SevenNet-l3i5+D3(BJ) (machine-learned potential) predicts that monoclinic bismuth antimonate in P2_1/c (-4.5% biaxial strain in the (001) plane) has an energy relative to the unstrained cell of 12.30 meV/atom and a mean in-plane stress, positive in tension of -2.486 GPa.

rigid-ion Morse (force field) predicts that cubic red copper oxide in Pn-3m (-0.75% biaxial strain in the (001) plane) has an energy relative to the unstrained cell of -0.113 meV/atom and a mean in-plane stress, positive in tension of 0.182 GPa.

DFT-PBEsol gives Hf2NbTiO8 in P-42m (+0.75% biaxial strain in the (001) plane) (remark: doubtful: the cells may be in different spin or electronic states, so their differences needn't come from the stated change) an energy relative to the unstrained cell of 1.036 meV/atom and a mean in-plane stress, positive in tension of 3.235 GPa.

PET-OMat-S (machine-learned potential) gives wolframite-type ferrous tungstate (-1% uniaxial strain along [001]) an energy relative to the unstrained cell of 0.614 meV/atom and a uniaxial stress, positive in tension of -1.711 GPa.

PET-OMAD-S (machine-learned potential) gives trigonal Mg2STe in P3m1 (-2.4% biaxial strain in the (11-20) plane) an energy relative to the unstrained cell of 5.131 meV/atom and a mean in-plane stress, positive in tension of -1.210 GPa.

SevenNet-l3i5 (machine-learned potential) gives Ru5GeSi4 in R-3m (+1.2% shear strain between [1-100] and [11-20]) an energy relative to the unstrained cell of 0.332 meV/atom and a shear stress of 0.680 GPa.

SevenNet-l3i5 (machine-learned potential) predicts that orthorhombic Co3Ir in Cmmm (-3% biaxial strain in the (001) plane) has an energy relative to the unstrained cell of 32.83 meV/atom and a mean in-plane stress, positive in tension of -15.10 GPa.

MACE-MPA-0 (machine-learned potential) gives rhombohedral AlFeBi2O6 in R3 (+0.8% biaxial strain in the (11-20) plane) an energy relative to the unstrained cell of 0.884 meV/atom and a mean in-plane stress, positive in tension of 1.421 GPa.

PET-OMat-S (machine-learned potential) predicts that tetragonal Zn2NiPd in P4/mmm (-1.6% uniaxial strain along [110]) has an energy relative to the unstrained cell of -0.254 meV/atom and a uniaxial stress, positive in tension of 1.093 GPa.

DFT-PBEsol gives rocksalt scandium(III) nitride in Fm-3m (-3% biaxial strain in the (001) plane) an energy relative to the unstrained cell of 34.42 meV/atom and a mean in-plane stress, positive in tension of -17.43 GPa.

GFN1-xTB (tight binding) gives tetragonal PbSnSi2Ge4 in I-4 (+2% biaxial strain in the (001) plane) an energy relative to the unstrained cell of 5.559 meV/atom and a mean in-plane stress, positive in tension of 1.668 GPa.

SevenNet-l3i5 (machine-learned potential) predicts that monoclinic In2GeSiO7 in Cm (+4.5% shear strain between [100] and [010]) has an energy relative to the unstrained cell of 3.670 meV/atom and a shear stress of 2.020 GPa.

DFT-PBE predicts that orthorhombic strontium diiodide in Pnma (-1.5% uniaxial strain along [100]) has an energy relative to the unstrained cell of 0.565 meV/atom and a uniaxial stress, positive in tension of -0.254 GPa.

DFT-PBEsol predicts that orthorhombic lead(II) zirconate in Amm2 (+1% biaxial strain in the (001) plane) has an energy relative to the unstrained cell of 2.250 meV/atom and a mean in-plane stress, positive in tension of 2.548 GPa.

DFT-PBE predicts that monoclinic ZrSnGe2Si2N8 in Pm (+3% biaxial strain in the (010) plane) has an energy relative to the unstrained cell of 24.83 meV/atom and a mean in-plane stress, positive in tension of 9.650 GPa.

DFT-PBEsol gives Li8PbO6 in R-3 (+1.6% uniaxial strain along [0001]) an energy relative to the unstrained cell of 0.858 meV/atom and a uniaxial stress, positive in tension of 2.207 GPa.

DFT-PBEsol predicts that tetragonal barium aluminum tantalate in P4/mmm (-2% biaxial strain in the (100) plane) has an energy relative to the unstrained cell of 12.01 meV/atom and a mean in-plane stress, positive in tension of -7.519 GPa.

DFT-PBE gives trigonal Nb2ZrHf3N6 in P3m1 (+2.4% biaxial strain in the (0001) plane) (remark: doubtful) an energy relative to the unstrained cell of 15.99 meV/atom.

DFT-PBEsol gives monoclinic AlIn3As4 in Cm (-1.5% biaxial strain in the (001) plane, other dimensions held) an energy relative to the unstrained cell of 5.992 meV/atom and a mean in-plane stress, positive in tension of -2.258 GPa.

PBE+D3(BJ) gives NiAs-type baria in P6_3/mmc (+1% biaxial strain in the (0001) plane) an energy relative to the unstrained cell of 1.931 meV/atom and a mean in-plane stress, positive in tension of 1.560 GPa.

DFT-PBEsol predicts that monoclinic Pb2SSe in P2/m (+2% biaxial strain in the (010) plane, other dimensions held) has an energy relative to the unstrained cell of 8.456 meV/atom and a mean in-plane stress, positive in tension of 2.396 GPa.

DFT-r2SCAN gives orthorhombic Ti3WSi4 in Pmm2 (-0.5% uniaxial strain along [001]) an energy relative to the unstrained cell of 0.236 meV/atom and a uniaxial stress, positive in tension of -0.646 GPa.

MACE-MPA-0 (machine-learned potential) predicts that rock-salt AgCl in Fm-3m (+1.5% biaxial strain in the (110) plane) has an energy relative to the unstrained cell of 0.858 meV/atom and a mean in-plane stress, positive in tension of 0.415 GPa.

PET-OMAD-S (machine-learned potential) predicts that orthorhombic Ti3HfO8 in Cmmm (-1% uniaxial strain along [100]) has an energy relative to the unstrained cell of 1.311 meV/atom and a uniaxial stress, positive in tension of -3.910 GPa.

DFT-r2SCAN predicts that tetragonal Yb2SO in P4/mmm (-2% biaxial strain in the (001) plane) has an energy relative to the unstrained cell of 10.96 meV/atom and a mean in-plane stress, positive in tension of -5.231 GPa.

MACE-MPA-0 (machine-learned potential) predicts that CaZrC4 in P-1 (+2.4% biaxial strain in the (001) plane) has an energy relative to the unstrained cell of 5.886 meV/atom and a mean in-plane stress, positive in tension of 2.767 GPa.

non-SCC DFTB+LJ (tight binding) predicts that a sheet of BN (-0.75% biaxial strain in its plane) has an energy relative to the unstrained cell of 3.774 meV/atom and a mean in-plane stress, positive in tension of -2.994 N/m.

PET-MAD-S 1.6 (machine-learned potential) predicts that beta-tritin tetranitride (+3% biaxial strain in the (0001) plane) has an energy relative to the unstrained cell of 20.59 meV/atom and a mean in-plane stress, positive in tension of 6.530 GPa.

Stillinger-Weber (force field) gives trigonal Zn6Cd2S5Se3 in P3m1 (+1.5% biaxial strain in the (11-20) plane) an energy relative to the unstrained cell of 3.964 meV/atom and a mean in-plane stress, positive in tension of 1.861 GPa.

MACE-MPA-0 (machine-learned potential) gives tetragonal MnBaSb2 in I4/mmm (-2.4% biaxial strain in the (001) plane) (remark: not the ground state) an energy relative to the unstrained cell of 7.180 meV/atom and a mean in-plane stress, positive in tension of -1.599 GPa.

PET-OMat-S (machine-learned potential) predicts that cubic CuZr3 in Pm-3m (-1% uniaxial strain along [111]) has an energy relative to the unstrained cell of 0.514 meV/atom and a uniaxial stress, positive in tension of -0.837 GPa.

MEAM (force field) predicts that monoclinic PdCo6 in C2/m (+2.4% biaxial strain in the (001) plane) has an energy relative to the unstrained cell of 15.23 meV/atom and a mean in-plane stress, positive in tension of 8.480 GPa.